Simulation summary

Compound & Space group & System & Method & Remark & Result \\
\hline
Gd$_{2}$Ni$_{2}$In & No. 65 & (1 1 0) surface, terminated by half a plane of In, with Ni beneath & r²SCAN & - & moment within spheres of topmost atoms (Gd) 7.08 μB \\
zinc-blende CdTe & F-43m & Cl on Te's site next to Cl on Te's site & HSE & the host may rearrange around Cl_Te–Cl_Te(0) & transition level above valence band (+2/0) 1.30 eV; transition level below conduction band (+2/0) 0.21 eV \\
GeSe$_{2}$ & No. 72 & Ge_Se + Se_Ge antisite pair, charge: 0 & r²SCAN+rVV10 & ends as another defect, in which an exchanged atom lies far from the site that it was given & energy to exchange two nearby atoms 2.40 eV \\
CoPt0.5Sn0.5F6 & R-3 & random alloy & r²SCAN+U & - & mixing energy 1.0 meV/atom; interaction parameter 0.031 eV per shared site; net spin moment 0.38 μB/atom; density 5.34 g/cm³; volume above Vegard's law -0.4 % \\
Ag$_{2}$BeSiS$_{4}$ & No. 82 & Al on the Si site & r²SCAN with HSE06 band edges & - & transition level above valence band (0/-1) 0.21 eV; transition level below conduction band (0/-1) 3.17 eV \\
Li$_{2}$MgSi & No. 215 & Al on the Si site, in the growth environment that most promotes this defect & r²SCAN with HSE06 band edges & - & formation energy with Fermi level in mid gap 0.51 eV \\
Hg2(AsO4)F & C2/c & F on O's site, site 8f at 0.09 0.06 0.14 & DD-RSH-CAM & - & transition level above valence band (+1/0) 3.72 eV; transition level below conduction band (+1/0) 0.03 eV \\
InGa$_{2}$PaBr$_{8}$ & No. 10 & - & r²SCAN+rVV10 & - & energy above hull 112 meV/atom; cohesive energy 3.33 eV/atom; density 4.27 g/cm³; formation energy with spin-orbit coupling -1.046 eV/atom \\